DFT results

When an O atom (bonded to 1 Si at 1.62 Å and 1 Hf at 1.95 Å with an angle of 144°; 4.9 Å from the defect's centre; 2.0 Å into the amorphous SiO2 from the SiO2/HfO2 interface nearest the channel's upper face) at an O vacancy (charge 0; 0.6 Å into the amorphous SiO2 from the SiO2/HfO2 interface nearest the channel's upper face) in a stack of HfO₂/SiO₂ gate stack on Si(110) is calculated with r2SCAN ΔSCF on HSE06 geometries (remark: atoms' shifts narrowly missed their lab check; one small model of the interface), the O 1s core-level shift (CLS) referenced to the same atom in the defect-free cell is -0.09 eV. We ran PBEsol ΔSCF on r2SCAN+rVV10 geometries on a surface O atom (bonded to H and 2 La, and to Al of the adsorbate; 0.2 Å above the adsorbate-free surface's top heavy atom) beside the adsorbed product of the step O-AlCl2* + H2O → O-AlCl(OH)* + HCl (earlier: AlCl3 monomer binds at O-H and loses Cl as HCl) on (0001)-oriented hexagonal La₂O₃ with a hydroxylated surface carrying 10.0 OH sites per nm² (coverage 0.83 per nm²) (remark: its lab check passed, but had no case like this; one of several forms of this termination; the surface is metastable, as it has a lower form; the substrate's O line converged slowly; the product may have lower forms; a little less sure, as it converged slowly) and found that its O 1s binding energy shift relative to the substrate peak is 3.37 eV. When an O atom (neighbours Ga at 1.83 Å (which has 4 O), Ga at 1.99 Å (5 O), Zn at 2.09 Å (4 O); 3.23 Å from the defect) at an O vacancy (charge 0; the missing O was bonded to 2 Ga and 1 Zn; nearest metals Zn at 1.3 Å, Ga at 1.5 Å, Ga at 2.9 Å, Ga at 3.2 Å and Ga at 3.3 Å) in amorphous In-Ga-Zn-O (In:Ga:Zn = 1:4:1) is calculated with HSE06 ΔSCF on r2SCAN geometries (remark: not checked against measurements; a learned potential made the glass), the O 1s XPS binding energy shift vs. the mean over O atoms in the defect-free film is -0.43 eV. We ran r2SCAN ΔSCF on an O atom (of a hydroxyl; neighbours Zn at 2.10 Å (which has 4 O), Zn at 2.13 Å (4 O), In at 2.19 Å (5 O); H at 0.989 Å; 0.99 Å from the defect) at interstitial H (charge -1; as a hydroxyl; nearest metals Zn at 2.5 Å, Zn at 2.6 Å, Ga at 2.7 Å, In at 2.9 Å and Zn at 3.0 Å) in amorphous In-Ga-Zn-O (In:Ga:Zn = 1:1:2) (remark: a learned potential made the glass; metals trap two of the electrons, and in HSE06 such forms are almost never as stable as charge +1; includes a lasting rearrangement of the glass; without the cell's charged background, about 0.2 eV higher per unit of positive charge) and found that its O 1s XPS binding energy shift vs. the mean over O atoms in the defect-free film is 1.00 eV.